{"compound": "ordered Sr₀.₅Ba₀.₅HfO₃", "space_group": "P4/mmm", "method": "r2SCAN meta-GGA", "electron band mass [m₀]": 0.49}
{"compound": "ordered Hf₀.₅Zr₀.₂₅Ti₀.₂₅O₂", "space_group": "C222", "method": "DFT (PBE)", "remark": "doubtful", "electron band mass [m₀]": 0.94}
{"compound": "ordered Mg₀.₅Zn₀.₅S₀.₇₅Se₀.₂₅", "space_group": "P3m1", "system": "+0.8% isotropic strain within the (101̄0) plane", "method": "revPBE+SOC", "electron band mass [m₀]": 0.21}
{"compound": "InAlO₃", "space_group": "R3c", "system": "+1.5% isotropic strain within the (0001) plane", "method": "DFT (PBE)", "electron band mass [m₀]": 0.26}
{"compound": "WMo3S8", "space_group": "Pmm2", "system": "+2% biaxial strain in the (010) plane", "method": "GFN1-xTB (tight binding)", "remark": "doubtful: it relaxed to a cell whose proportions differ from the given one's by over 8%", "electron band mass [m₀]": 0.78}
{"compound": "HfWO₅", "space_group": "Pmm2", "system": "+2% isotropic strain within the (001) plane", "method": "DFT (PBEsol)", "remark": "doubtful: the gap is so narrow that the bands may be inverted", "electron band mass [m₀]": 0.63}
{"compound": "ZnGaAlO4", "space_group": "Imma", "system": "-1.2% biaxial strain in the (001) plane", "method": "DFT (PBEsol)", "electron band mass [m₀]": 0.29}
{"compound": "Pb₃Mg₃S₂Se₄", "space_group": "P4mm", "method": "r2SCAN meta-GGA", "remark": "doubtful", "electron band mass [m₀]": 0.23}
{"compound": "ordered In₀.₇₅Al₀.₂₅P", "space_group": "Pm", "system": "keeping the In₃AlAs₄ lattice", "method": "DFT (PBEsol)", "electron band mass [m₀]": 0.05}
{"compound": "ordered Cd₀.₇₅Zn₀.₂₅Te", "space_group": "Pm", "method": "DFT (PBEsol)", "electron band mass [m₀]": 0.06}
{"compound": "lithium metaarsenate", "space_group": "R3̄c", "method": "DFT (PBEsol)", "electron band mass [m₀]": 0.41}
{"compound": "PbSnSSe", "space_group": "Amm2", "system": "+0.8% uniaxial strain along [100]", "method": "vdW-DF-C09", "remark": "doubtful", "electron band mass [m₀]": 0.12}
{"compound": "RbGaO2", "space_group": "Fd-3m", "system": "+2% biaxial strain in the (001) plane", "method": "r2SCAN meta-GGA", "electron band mass [m₀]": 0.33}
{"compound": "ScIn₃O₆", "space_group": "Cm", "method": "DFT (PBEsol)", "electron band mass [m₀]": 0.25}
{"compound": "GeBiSbTe₄", "system": "atomically thin sheet", "method": "r2SCAN meta-GGA", "electron band mass [m₀]": 0.12}
{"compound": "CdGa₂GeN₄", "space_group": "I4̄", "system": "-0.75% isotropic strain within the (001) plane", "method": "WC", "electron band mass [m₀]": 0.13}
{"compound": "AlSi₂NbO₈", "space_group": "I4̄m2", "method": "RPBE", "electron band mass [m₀]": 1.52}
{"compound": "ScI₃O₉", "space_group": "P6₃", "method": "DFT (PBEsol)", "electron band mass [m₀]": 1.11}
{"compound": "K₅NaSe₃", "space_group": "P6̄2m", "system": "keeping the K₅AgSe₃ lattice", "method": "DFT (PBEsol)", "electron band mass [m₀]": 0.26}
{"compound": "Sc2O3", "space_group": "P-3m1", "method": "DFT (PBEsol)", "electron band mass [m₀]": 0.91}
{"compound": "rutile-type calcium dibromide", "system": "at 2 gigapascals", "method": "DFT (PBE)", "electron band mass [m₀]": 0.77}
{"compound": "Hf3ZrS6Se2", "space_group": "Pm", "system": "+3% biaxial strain in the (001) plane", "method": "PBE+D3(BJ)", "electron band mass [m₀]": 0.60}
{"compound": "PbZrO3", "space_group": "Amm2", "system": "+1.6% biaxial strain in the (001) plane", "method": "DFT (PBEsol)", "electron band mass [m₀]": 0.34}
{"compound": "Al₆P₃AsSb₂", "space_group": "Pm", "method": "DFT (PBEsol)", "remark": "doubtful", "electron band mass [m₀]": 0.34}